First-principles data

Calculations on SnHf2S2Se4 (P3m1) (at 2 GPa) with rev-vdW-DF2 (remark: doubtful: the gap is so narrow that the bands may be inverted) yield a hole effective mass (harmonic mean over directions) of 0.266 m_e.
With GGA-PBEsol, we obtain for NaIn2Br3 (C2/c) (C2 order with 56% unlike pairs) (remark: doubtful: it relaxed to a cell whose proportions differ from the given one's by over 8%) a hole effective mass (harmonic mean over directions) of 0.466 m_e, a Hill shear modulus of 6.30 GPa, a VRH-averaged elastic modulus E of 16.81 GPa, a highest Γ-point phonon frequency of the simulation cell of 132.5 cm^-1, a relative energy vs. Immm ordering of 2.287 meV/atom and a ν_H of 0.335.
Calculations on Na2SrSnSe4 (I-42m) with r²SCAN yield a hole effective mass (harmonic mean over directions) of 1.026 m_e.
With r²SCAN, we obtain for WAlN3 (Pmc21) a hole effective mass (harmonic mean over directions) of 0.859 m_e and a median of the optical transition energies of 5.621 eV.